WMo2Te4Se2 in P3m1, electrons
functional: r2SCAN + spin-orbit coupling
remark: The undoped crystal's own electrons and holes change the coefficient by 10 μV/K or more up to 10¹⁸ per cm³ at 600 K and up to 10¹⁹ at 900 K, and the second set's often at heavier doping and lower temperature too. Those values hang on the gap, and on giving electrons and holes the same relaxation time. r2SCAN usually makes a gap too narrow. HSE06 gives these bands a gap of 0.71 eV
Seebeck coefficient α for a doping density of 1e+18/cm³ at 300 K: -463 uV/K
Seebeck coefficient α for a doping density of 1e+19/cm³ at 300 K: -265 uV/K
Seebeck coefficient α for a doping density of 1e+20/cm³ at 300 K: -80 uV/K
Seebeck coefficient α for a doping density of 1e+21/cm³ at 300 K: -37 uV/K

CeHf3O8 in P1, triclinic, electrons
functional: HSE06 + spin-orbit coupling
remark: The electrons are so heavy that they may hop rather than move in bands, which the calculation assumes
Seebeck coefficient α for a doping density of 1e+18/cm³ at 300 K: -827 uV/K
Seebeck coefficient α for a doping density of 1e+19/cm³ at 300 K: -628 uV/K
Seebeck coefficient α for a doping density of 1e+20/cm³ at 300 K: -430 uV/K
Seebeck coefficient α for a doping density of 1e+21/cm³ at 300 K: -231 uV/K

C12H12CdCl2N2O2 in P-1, triclinic, holes
functional: HSE06 + spin-orbit coupling
Seebeck coefficient α for a doping density of 1e+18/cm³ at 300 K: 665 uV/K
Seebeck coefficient α for a doping density of 1e+19/cm³ at 300 K: 466 uV/K
Seebeck coefficient α for a doping density of 1e+20/cm³ at 300 K: 270 uV/K
Seebeck coefficient α for a doping density of 1e+21/cm³ at 300 K: 88 uV/K

GeInSe in R-3m, rhombohedral, holes
functional: HSE06 + spin-orbit coupling
Seebeck coefficient α for a doping density of 1e+18/cm³ at 300 K: 377 uV/K
Seebeck coefficient α for a doping density of 1e+19/cm³ at 300 K: 192 uV/K
Seebeck coefficient α for a doping density of 1e+20/cm³ at 300 K: 62 uV/K